tetragonal Os2RuO6 (space group P42/mnm) was studied in DFT (r2SCAN), where its smallest unscreened plasma frequency for any polarisation direction equals 2.78 eV, its ωp (maximum over directions) equals 3.03 eV, its rms group velocity of electrons at the Fermi energy equals 3.05 10⁵ m/s, its resistivity scaling figure of merit ρ0 × λ equals 18.3 10⁻¹⁶ Ω m², its ρ0λ along the optimal transport axis equals 17.2 10⁻¹⁶ Ω m² and its (ρλ)_max (worst axis) equals 21.1 10⁻¹⁶ Ω m².